Computed values

Within DFT (PBEsol), Ag3Co3Al (R3m, rhombohedral) (spins ferromagnetic) (remark: doubtful) is found to have a magnetic moment of 0.5 μB/atom.